Calculated properties

crystal, system, functional, remark, result
Ta-site Cu in amorphous Ta4N, mean over sites, RPBE on r2SCAN geometries, not checked against measurements; a learned potential made the glass; some hops differ from the host atom's; sites were chosen for an easy hop of the host's atom, solute–vacancy binding energy for an adjacent Ta vacancy (positive = attraction) -0.04 eV; relative activation energy for vacancy hopping vs Ta (barrier difference less binding) -0.19 eV
Ta-site Cu in amorphous Ta75Si25, mean over sites, r²SCAN, not checked against measurements; a learned potential made the glass; sites were chosen for an easy hop of the host's atom, solute–vacancy binding energy for an adjacent Ta vacancy (positive = attraction) 0.07 eV; jump barrier into an adjacent tantalum vacancy 0.53 eV; relative activation energy for vacancy hopping vs Ta (barrier difference less binding) -0.02 eV
Ta-site La in amorphous TaN, mean over sites, r²SCAN, not checked against measurements; a learned potential made the glass; some hops differ from the host atom's; some hops don't start from their lowest state; sites were chosen for an easy hop of the host's atom, solute–vacancy binding energy for an adjacent Ta vacancy (positive = attraction) 2.03 eV
Ta-site Al in amorphous Cu50Ta50, mean over sites, r²SCAN, not checked against measurements; a learned potential made the glass; only 2 sites gave a value; sites were chosen for an easy hop of the host's atom, solute–vacancy binding energy for an adjacent Ta vacancy (positive = attraction) -0.02 eV; jump barrier into an adjacent tantalum vacancy 0.31 eV
Ta-site Sb in amorphous TaN, mean over sites, RPBE on r2SCAN geometries, not checked against measurements; a learned potential made the glass; some hops don't start from their lowest state; some hops differ from the host atom's; only 2 sites gave a value; sites were chosen for an easy hop of the host's atom, solute–vacancy binding energy for an adjacent Ta vacancy (positive = attraction) 0.87 eV; relative activation energy for vacancy hopping vs Ta (barrier difference less binding) -1.97 eV
Ta-site Mg in amorphous Ru37Ta37N26, mean over sites, RPBE on r2SCAN geometries, not checked against measurements; a learned potential made the glass; only 2 sites gave a value; sites were chosen for an easy hop of the host's atom, solute–vacancy binding energy for an adjacent Ta vacancy (positive = attraction) -0.10 eV; jump barrier into an adjacent tantalum vacancy 0.42 eV; relative activation energy for vacancy hopping vs Ta (barrier difference less binding) -0.98 eV
In on Ta's site in amorphous Ta4N5, mean over sites, PBEsol on r2SCAN geometries, not checked against measurements; a learned potential made the glass; only 2 sites gave a value; sites were chosen for an easy hop of the host's atom, solute–vacancy binding energy for an adjacent Ta vacancy (positive = attraction) -0.05 eV
Sn on Ta's site in amorphous TaC, mean over sites, RPBE on r2SCAN geometries, not checked against measurements; a learned potential made the glass; some hops don't start from their lowest state; sites were chosen for an easy hop of the host's atom, solute–vacancy binding energy for an adjacent Ta vacancy (positive = attraction) 0.83 eV
Ta-site Ir in amorphous Ru50Ta50, mean over sites, r²SCAN, not checked against measurements; a learned potential made the glass; only 1 site gave a value; sites were chosen for an easy hop of the host's atom, solute–vacancy binding energy for an adjacent Ta vacancy (positive = attraction) 0.03 eV
Zn on Ta's site in amorphous Ta50Si20N30, mean over sites, r²SCAN, not checked against measurements; a learned potential made the glass; some hops differ from the host atom's; sites were chosen for an easy hop of the host's atom, solute–vacancy binding energy for an adjacent Ta vacancy (positive = attraction) 0.20 eV
Ta-site Cu in amorphous Ta40W35Si25, mean over sites, r²SCAN, not checked against measurements; a learned potential made the glass; only 1 site gave a value; sites were chosen for an easy hop of the host's atom, solute–vacancy binding energy for an adjacent Ta vacancy (positive = attraction) 0.01 eV; jump barrier into an adjacent tantalum vacancy 0.43 eV; relative activation energy for vacancy hopping vs Ta (barrier difference less binding) -0.04 eV
Ta-site Ru in amorphous Ta75Si25, mean over sites, RPBE on r2SCAN geometries, not checked against measurements; a learned potential made the glass; sites were chosen for an easy hop of the host's atom, solute–vacancy binding energy for an adjacent Ta vacancy (positive = attraction) -0.01 eV; jump barrier into an adjacent tantalum vacancy 1.11 eV; relative activation energy for vacancy hopping vs Ta (barrier difference less binding) 0.66 eV